{"formula": "Li2MnVP2O8F2", "sg": "P-1, triclinic", "xc": "r2SCAN+U", "magnitude of CQ(Mn) [MHz]": 20.5, "highest ν_NQR(Mn) [MHz]": 5.57, "EFG tensor eigenvalue Vzz for V [×10²¹ V/m²]": -8.51, "(Vxx − Vyy)/Vzz at the V site": 0.30, "magnitude of CQ(V) [MHz]": 10.7, "highest ν_NQR(V) [MHz]": 2.27}
{"formula": "CrPd3O6", "sg": "Cmmm, orthorhombic", "xc": "r²SCAN", "EFG tensor eigenvalue Vzz for Cr [×10²¹ V/m²]": 8.57, "(Vxx − Vyy)/Vzz at the Cr site": 0.34, "magnitude of CQ(Cr) [MHz]": 31.1, "highest ν_NQR(Cr) [MHz]": 15.8}
{"formula": "Co4Zn", "sg": "I4/m", "xc": "r²SCAN", "remark": "metallic, and in good metals electrons carry most of the heat", "B/G ratio": 2.59, "longitudinal sound velocity [km/s]": 5.65, "shear wave velocity [km/s]": 2.85, "average elastic wave velocity vm [km/s]": 3.20, "Debye temperature TD [K]": 425, "minimum lattice thermal conductivity κ_min [W m-1 K-1]": 1.3}
{"formula": "Ga4Pt2SrBa", "sg": "Amm2, orthorhombic", "xc": "r²SCAN", "R at λ = 450 nm [%]": 40, "R at λ = 550 nm [%]": 53, "R at λ = 633 nm [%]": 59, "R at λ = 650 nm [%]": 59}